{"formula": "bixbyite In2O3", "sg": "Ia-3", "case": "Zn-for-In substitution paired with a N-for-O substitution (ZnIn–NO), charge +2, spin 1, on the In site with 6 O at a mean 2.19 Å, about C1 symmetry, nucleus: In with 5 O at 2.09 to 2.18 Å, 2.68 Å from the atom with the most spin", "xc": "hybrid DFT (HSE06)", "quadrupolar coupling constant CQ of ¹¹⁵In [MHz]": 302, "η": 0.15, "Voronoi spin population of the atom [electrons]": 0.015, "s-projected spin magnetization within the atom's PAW sphere [electrons]": -0.001, "p-orbital spin population in the atom's PAW sphere [electrons]": 0.004, "integrated d spin density inside the atomic PAW sphere [electrons]": 0.006}
{"formula": "InGaZnO4", "sg": "P2/m", "case": "interstitial N, Ga and Zn ordered in rows, charge 0, spin 1/2, about Cs symmetry, nucleus: In with 5 O at 2.16 to 2.19 Å and 1 N at 2.18 Å, 2.18 Å from the atom with the most spin", "xc": "hybrid DFT (HSE06)", "quadrupolar coupling constant CQ of ¹¹⁵In [MHz]": 125, "η": 0.50, "Voronoi spin population of the atom [electrons]": -0.003, "s-projected spin magnetization within the atom's PAW sphere [electrons]": -0.005, "p-orbital spin population in the atom's PAW sphere [electrons]": -0.005, "integrated d spin density inside the atomic PAW sphere [electrons]": 0.002}